Calculated properties

We ran rev-vdW-DF2 on the step MoI* + H* ⟶ HI* + Mo* on the Mo(111) slab (remark: this method missed its lab check) and found that its E_TS − E_IS, with the reactants adsorbed separately as the initial state is 2.44 eV.
When the reaction Ru(C6H6)(tmm)* + O* → Ru(C6H6)* + CH2C(CH2)CH2O* on Ru(0001) (tmm: trimethylenemethane) is calculated with r²SCAN+rVV10//rev-vdW-DF2 (remark: the same calculation in rev-vdW-DF2 missed its lab check; only an estimate, as no saddle converged), the E_TS − E_IS, with the reactants adsorbed separately as the initial state is 0.79 eV.
When SiF* + H* → HF* + Si* on Rh(211) is calculated with optB88-vdW//rev-vdW-DF2 (remark: the same calculation in rev-vdW-DF2 missed its lab check), the E_TS − E_IS, with the reactants adsorbed separately as the initial state is 1.94 eV.
When the reaction hfac* + O* → CF3C(O)CC(CF3)O* + OH* on Ir(211) (hfac: hexafluoroacetylacetonate) is calculated with rev-vdW-DF2 (remark: this method missed its lab check; a much lower path may exist), the E_TS − E_IS, with the reactants adsorbed separately as the initial state is 1.72 eV.